When MgV5O10 in P1 is calculated with r²SCAN+U, the shear modulus G is 75.9 GPa, the elastic modulus is 195 GPa, the Poisson's ratio ν is 0.28, the calculated density is 4.17 g cm⁻³, the bulk modulus (K) is 140 GPa and the universal anisotropy index (5G_V/G_R + K_V/K_R − 6) is 0.48. We ran DFT-r2SCAN on LiRhSe2 in P-3m1 and found that its m_e* is 0.51 mₑ. We ran DFT-r2SCAN on TiCr2Co9 in R3m and found that its stiffness matrix element C11 is 322 GPa, its stiffness matrix element C12 is 142 GPa, its stiffness matrix element C13 is 72.2 GPa, its stiffness matrix element C33 is 322 GPa, its stiffness matrix element C44 is 90.3 GPa and its stiffness matrix element C14 is -19.3 GPa. When YbFeF6 in R-3 is calculated with r²SCAN+U, the volume is 15.4 Å3/atom. When ZrRh5In2 in I4/mmm is calculated with DFT-r2SCAN, the L* (CIELAB colour) is 83, the colour parameter a* is -1, the b* value is 7 and the colour coordinate C* (CIELAB) is 7. We ran r²SCAN+rVV10 on Cs2ZrP2 in Ibam and found that its formation energy from the elements is -0.88 eV/atom. We ran DFT-r2SCAN on HfTaMnFe in P4mm and found that its Hf 5d PDOS per atom integrated over occupied states is 3.2, its occupied Hf 5d band centre relative to E_F is -2.30 eV, its Ta 5d PDOS per atom integrated over occupied states is 4.0, its occupied Ta 5d band centre relative to E_F is -2.65 eV, its Mn 3d PDOS per atom integrated over occupied states is 6.0 and its occupied Mn 3d band centre relative to E_F is -1.48 eV. We ran DFT-HSE06 on Pb4Hf2Sb2O13 in Imm2 and found that its calculated energy band gap is 2.45 eV. We ran r²SCAN+rVV10 on La2CoZnSb in P4/mmm and found that its La-site V_zz is 18.4 ×10²¹ V/m², its EFG asymmetry parameter η at the La site is 0.63, its absolute value of eQV_zz/h at the lanthanum nucleus is 91.6 MHz, its La NQR frequency ν_NQR (highest line) is 18.8 MHz, its Co-site V_zz is -18.1 ×10²¹ V/m² and its EFG asymmetry parameter η at the Co site is 0.00. When NaLi6IrO6 in C2/m is calculated with DFT-r2SCAN, the Θ_CW is 15 K. We ran DFT-r2SCAN on Pd15Cu4Ag in P4/mmm and found that its average volume of palladium atoms by Bader partitioning is 15.2 Å^3, its average volume of copper atoms by Bader partitioning is 11.1 Å^3 and its average volume of silver atoms by Bader partitioning is 14.7 Å^3. When TiPt6Zn5 in C2/m is calculated with DFT-r2SCAN, the bulk modulus K is 201 GPa.